With ωB97M(2)//PBE0-D3(BJ), we obtain for the gas-phase reaction HfCl3(OCH2CF3) → HfCl3 + OCH2CF3 (remark: not checked against measurements) a ΔH$_{diss}$(298 K) of the bond of 516.6 kJ/mol.
With ωB97M-V//PBE0-D3(BJ), we obtain for the gas-phase reaction W(CO)5(PH3) → W(CO)4(PH3) + CO (remark: this method missed its lab check) a ΔH$_{diss}$(298 K) of the bond of 185.3 kJ/mol, a Δ$_r$G (298 K, 1 bar) of 135 kJ/mol, a Δ$_r$G (500 K, 1 bar) of 99 kJ/mol and a Δ$_r$G (700 K, 1 bar) of 64 kJ/mol.